Calculated properties

- C12H17ClN2OS (space group P-1): r²SCAN+rVV10 magnitude of C_Q(S) 36.3 MHz, highest-frequency S NQR line 20.4 MHz, V_zz at the Cl nucleus 2.57 ×10²¹ V/m², quadrupole asymmetry parameter for chlorine 0.87, magnitude of C_Q(Cl) 5.08 MHz, highest-frequency Cl NQR line 2.84 MHz
- Zr2RuCu (space group P4/mmm, tetragonal): r²SCAN magnitude of C_Q(Ru) 12.9 MHz, highest-frequency Ru NQR line 3.86 MHz, V_zz at the Cu nucleus -1.06 ×10²¹ V/m², quadrupole asymmetry parameter for copper 0.00, magnitude of C_Q(Cu) 5.65 MHz, highest-frequency Cu NQR line 2.83 MHz
- LaMgAg2 (space group P63/mmc): r²SCAN magnitude of C_Q(Mg) 9.32 MHz, highest-frequency Mg NQR line 2.80 MHz, V_zz at the Ag nucleus 4.29 ×10²¹ V/m², quadrupole asymmetry parameter for silver 0.00
- La2Co2Al2C (space group C2/m, monoclinic): r²SCAN magnitude of C_Q(Co) 38.4 MHz, highest-frequency Co NQR line 7.88 MHz, V_zz at the Al nucleus -2.08 ×10²¹ V/m², quadrupole asymmetry parameter for aluminum 0.91, magnitude of C_Q(Al) 7.39 MHz, highest-frequency Al NQR line 1.98 MHz
- La3RhIn2Al3 (space group P-62m, hexagonal): r²SCAN magnitude of C_Q(Al) 5.07 MHz, highest-frequency Al NQR line 1.44 MHz
- C12H11Cl2MnN5O (space group Cc, monoclinic): r²SCAN+rVV10 magnitude of C_Q(O) 8.03 MHz, highest-frequency O NQR line 2.29 MHz
- CsCoNpS3 (space group Cmcm, orthorhombic): r²SCAN+rVV10 magnitude of C_Q(Co) 34.6 MHz, highest-frequency Co NQR line 7.33 MHz
- KZnNpO5 (space group C2/c, monoclinic): r²SCAN magnitude of C_Q(Zn) 5.10 MHz, highest-frequency Zn NQR line 1.47 MHz, V_zz at the Np nucleus -31.6 ×10²¹ V/m², quadrupole asymmetry parameter for neptunium 0.16